First-principles data

fluorinated monoclinic HfO2(001), with 7.6 bridging F per nm², F atom (in ClF2; bonded to Cl; F-Cl 1.65 Å) of reacted ClF3 (split into ClF2 (on O) and F (on Hf)), coverage 0.95 per nm² | PBEsol ΔSCF on r2SCAN+rVV10 geometries (remark: not checked against measurements; one of several forms of this termination; the surface is metastable, as it has a lower form; other products may be lower; less sure, as electrons probably drifted into a level that the hole pulls down) | F 1s core-level shift vs. the mean of the 3 F atoms bonded to Cl in gas-phase ClF3 -0.81 eV